Calculated properties

Calculations on gaseous c-C4H8 (name: cyclobutane) with binary-encounter-Bethe (BEB) theory on G0W0 levels//ωB97X-D3(BJ) (remark: this method missed its lab check) yield a σ_max (total electron-impact ionization) of 11.3 Å².
Calculations on the dissociation of adsorbed Ni(PF₃)₄ into adsorbed Ni(PF₃)₃ and PF₃ on the Ni/Si-terminated NiSi(111) surface bearing 2.6 H atoms per nm² (surface cell area 1.54 nm²) with harmonic transition-state theory on RPBE//rev-vdW-DF2 (remark: may be too fast, as any rise to the separated fragments isn't counted; the reactant is unbound in this method, so this means little) yield a log₁₀ of the forward rate constant k_f (s⁻¹) at 200 °C of -0.6, a log₁₀ of the forward rate constant k_f (s⁻¹) at 300 °C of 1.9 and a log₁₀ of the forward rate constant k_f (s⁻¹) at 400 °C of 3.7.